DFT results

V_O–H complex with a single H in low-density a-InGaZnO4 (density 4.75 g/cm³) by DD-PBE0 (remark: a learned potential made the glass; not checked against measurements; leaves out levels buried in the valence band; some of its traps are shallow in r2SCAN, and may ionise in a larger cell) → standard deviation over sites of the occupied Kohn-Sham defect level, charge -1 0.47 eV